DFT results

Calculations on CdZn3S3Se (space group Cm) (-0.8% biaxial strain in the (001) plane) with DFT (PBE) yield a hole effective mass mh* harmonically averaged over directions of 0.360 m₀, an E(ε) − E(0) of 0.840 meV atom⁻¹ and an average in-plane stress (tensile positive) of -0.757 GPa.